DFT results

| formula | case | functional | remark | result |
|---|---|---|---|---|
| C2/m NbTe2(20-1) on P-3m1 SnS2(0001) | - | r2SCAN+rVV10 | this method failed a lab check: work of separation | work of separation 0.29 J/m² |
| SiGe(100) with an YSi overlayer | - | r2SCAN with HSE06 band edges | - | electron barrier 0.55 eV; hole barrier 0.48 eV |
| NbPd3(101) (I4/mmm)/HfS2(0001) (P-3m1) | - | r2SCAN+rVV10 | - | shortest distance across 2.37 Å; interface dipole -1.71 eV |
| Cu(111) (Fm-3m)/Ga2O3(0001) (R-3c) | - | r2SCAN+rVV10 | - | shortest distance across 2.29 Å; interface dipole 0.08 eV |
| LaPd3(100) (Pm-3m)/CaSe(100) (Fm-3m) | - | r2SCAN+rVV10 | this method failed a lab check: work of separation | work of separation 1.40 J/m² |
| Sr(111)/B-terminated TiB2(0001) (aluminium diboride structure) | - | r2SCAN+rVV10 | - | work of separation 3.33 J/m²; work of adhesion (at most twice the metal's surface energy) 0.86 J/m²; contact angle 0 degrees; spacing 2.22 Å |
| SrF2(111) (Fm-3m)/SnS2(0001) (P-3m1) | - | r2SCAN+rVV10 | - | work of separation 0.23 J/m²; shortest distance across 2.98 Å; interface dipole -0.05 eV |
| PtSeS/WSeS van der Waals heterostructure | - | r2SCAN+rVV10 with HSE06 band edges | - | electron barrier from the lower sheet into the upper -0.572 eV |
| Sc3RuC4 on SiGe(110) | - | DFT (r2SCAN) | - | interface energy 0.13 J/m² |
| Al substituting for Si at the Pt2Si(001)/Si(001) interface | sheet concentration of 1.69×10¹⁴ atoms/cm² | DFT (r2SCAN) | the contact is strongly strained; an idealized interface; this method failed its lab check | energy relative to the main interface site (in place of Si, in the interior of Pt2Si) -0.04 eV |
| P63mc BeO(10-10) on Fdd2 Ag2O3(110) | - | r2SCAN+rVV10 | - | work of separation 0.87 J/m²; shortest distance across 1.65 Å; interface dipole -0.52 eV |
| BaTiO3(100) (Amm2)/AgScO2(01-12) (R-3m) | - | r2SCAN+rVV10 | - | work of separation 1.27 J/m²; shortest distance across 1.93 Å; interface dipole 0.09 eV |
| Ge(111) with a Zn overlayer | - | r2SCAN with HSE06 band edges | - | electron barrier 0.68 eV; hole barrier -0.03 eV |
| P-3m1 Ta2C(0001) on P63/mmc BN(0001) | - | r2SCAN+rVV10 | - | shortest distance across 2.24 Å; interface dipole 1.40 eV |
| TiNBr on In2Se3-tet | - | r2SCAN+rVV10 | unreliable, as it has next to no gap | binding energy 11.00 meV/Å²; spacing 3.498 Å; interface dipole 0.28 eV |
| film of NaLuS2(10-11) (R-3m) on SrSiO3(11-1) (C2/c) | - | r2SCAN+rVV10 with HSE06 band edges | - | valence offset (film less substrate) 2.48 eV; conduction offset (film less substrate) -0.73 eV |